formula, space group, method, result
orthorhombic Y2PdAg3, Pmm2, DFT-r2SCAN, nearest neighbours (Ag–Ag) 2.67 Å; nearest neighbours (Pd–Ag) 2.69 Å; nearest neighbours (Y–Pd) 3.01 Å; nearest neighbours (Y–Ag) 3.07 Å
orthorhombic Hf3Rh2CuGaAl2, Amm2, DFT-r2SCAN, nearest neighbours (Cu–Al) 2.49 Å; nearest neighbours (Cu–Ga) 2.50 Å; nearest neighbours (Rh–Al) 2.68 Å; nearest neighbours (Hf–Rh) 2.74 Å
monoclinic Fe3OF7, Cc, r2SCAN+U, nearest neighbours (Fe–O) 1.89 Å; nearest neighbours (Fe–F) 1.92 Å
C4H8AgNO3S2, P21/c, r2SCAN+rVV10, nearest neighbours (C–H) 1.09 Å; nearest neighbours (O–N) 1.25 Å; nearest neighbours (C–S) 1.80 Å; nearest neighbours (Ag–S) 2.43 Å
triclinic LiCrV(P2O7)2, P1, r2SCAN+U, nearest neighbours (P–O) 1.49 Å; nearest neighbours (V–O) 1.85 Å; nearest neighbours (Li–O) 1.92 Å; nearest neighbours (Cr–O) 1.95 Å
monoclinic Sr8Ir2In, C2/m, DFT-r2SCAN, nearest neighbours (Sr–Ir) 3.10 Å; nearest neighbours (Sr–In) 3.49 Å
monoclinic Na2HoTmS4, P2/m, DFT-r2SCAN, nearest neighbours (Tm–S) 2.71 Å; nearest neighbours (Ho–S) 2.73 Å; nearest neighbours (Na–S) 2.89 Å
orthorhombic KHg2InSe4, I222, r2SCAN+rVV10, nearest neighbours (Hg–Se) 2.48 Å; nearest neighbours (In–Se) 2.60 Å; nearest neighbours (K–Se) 3.51 Å
cubic Cr3Rh2N, P4_132, DFT-r2SCAN, nearest neighbours (Cr–N) 2.07 Å; nearest neighbours (Rh–Rh) 2.47 Å
MgAu2Ga, P63/mmc, DFT-r2SCAN, nearest neighbours (Au–Ga) 2.65 Å; nearest neighbours (Mg–Au) 2.89 Å
monoclinic Ca8PdSn2, C2/m, DFT-r2SCAN, nearest neighbours (Ca–Pd) 2.99 Å; nearest neighbours (Ca–Sn) 3.21 Å
orthorhombic Cs2HgTaBr6, Pmmn, r2SCAN+rVV10, nearest neighbours (Ta–Br) 2.55 Å; nearest neighbours (Hg–Br) 3.42 Å; nearest neighbours (Cs–Br) 3.63 Å
NpOCl2, Immm, r2SCAN+rVV10, nearest neighbours (Np–O) 2.06 Å; nearest neighbours (Np–Cl) 2.74 Å
orthorhombic La3IrSn2, Pnma, DFT-r2SCAN, nearest neighbours (Ir–Sn) 2.84 Å; nearest neighbours (La–Ir) 2.94 Å
orthorhombic CoPd3O6, Cmmm, r2SCAN+U, nearest neighbours (Pd–O) 1.95 Å; nearest neighbours (Co–O) 2.15 Å
Ti5Ta4W2, P-1, DFT-r2SCAN, nearest neighbours (Ti–W) 2.69 Å; nearest neighbours (Ta–W) 2.71 Å
RhInSn, I4/mmm, DFT-r2SCAN, nearest neighbours (Rh–In) 2.73 Å; nearest neighbours (Rh–Sn) 2.75 Å
GeNb2O6, R3m, DFT-r2SCAN, nearest neighbours (Nb–O) 1.82 Å; nearest neighbours (Ge–O) 2.00 Å
cubic Ti3AuN, Pm-3m, DFT-r2SCAN, nearest neighbours (Ti–N) 2.06 Å; nearest neighbours (Ti–Au) 2.91 Å
triclinic BiCuIrO5, P-1, r2SCAN+U, nearest neighbours (Ir–O) 1.90 Å; nearest neighbours (Cu–O) 1.93 Å; nearest neighbours (Bi–O) 2.26 Å
In2SbSe, P4/mmm, r2SCAN+rVV10, nearest neighbours (In–Sb) 2.94 Å; nearest neighbours (In–Se) 2.94 Å
hexagonal BaGaSi, P-6m2, DFT-r2SCAN, nearest neighbours (Ga–Si) 2.44 Å; nearest neighbours (Ba–Ga) 3.56 Å
triclinic NaTlP2O7, P-1, DFT-r2SCAN, nearest neighbours (P–O) 1.48 Å; nearest neighbours (Tl–O) 2.21 Å; nearest neighbours (Na–O) 2.27 Å
monoclinic Sc4GaAsSe2, P2/m, DFT-r2SCAN, nearest neighbours (Sc–Ga) 2.68 Å; nearest neighbours (Sc–As) 2.70 Å; nearest neighbours (Sc–Se) 2.76 Å